Computed values

Compound	Space group	Method	Formation energy [eV per atom]
CaY<sub>3</sub>Te<sub>3</sub>I<sub>2</sub>	P3m1	r2SCAN+rVV10	-1.63